DFT results

According to optB88-vdW//rev-vdW-DF2, CN* → C* + N* on N-precovered Ru(0001) (5.9 N/nm²) (1.02 nm² cell) (remark: not checked against measurements) has a reaction energy at infinite separation of the adsorbed species of 0.59 eV.
At the r2SCAN+rVV10//rev-vdW-DF2 level, the reaction MoOCl4* → MoOCl3* + Cl* on Mo(321) (remark: this method puts whole depositions too far uphill) shows a reaction energy at infinite separation of the adsorbed species of -1.78 eV.
According to HSE06-D3(BJ)//r2SCAN+rVV10, the reaction [C2H3O2]* + Ru(tmm)(CO)3 → [C2H3O2]Ru(tmm)(CO)2* + CO (Ru(tmm)(CO)3 = tricarbonyl(trimethylenemethane)ruthenium) at a full inhibitor layer of acetic acid (bound by AcOH + OH* → C2H3O2* + H2O; 3.4 per nm²) on a-SiO2 slab with 4.1 surface OH per nm² (1.45 nm² cell) (remark: not checked against measurements; one patch of a glass that a learned potential made; the slab has a lower form) has a reaction energy with the products still adsorbed, referenced to the separated reactants of 0.70 eV and a reaction energy between isolated reactants and isolated products of 0.88 eV.